Simulation summary

compound	space group	case	method	remark	result	experiment
tetragonal BCsF2H2	P-4m2, no. 115	Pmm2 order with 0% unlike pairs	rSCAN	doubtful: it includes the strain energy of another functional's geometry	relative energy vs. Imm2 ordering -75.97 meV per atom	-
GaAsO4	P21/c	-	r2SCAN	-	E_f -1.67 eV per atom	GaAsO4 (P3121): formation enthalpy -240.6 kcal/mol, or -1.739 eV/atom (298 K)
orthorhombic C6Ir2Mg	Cmmm, no. 65	-	MACE-MPA-0 (machine-learned potential)	-	E_f 1.93 eV per atom	-
trigonal NbPt3Se6Te2	P3m1, no. 156	-	SCAN+rVV10	-	average volume per atom 22.8 Å3/atom	-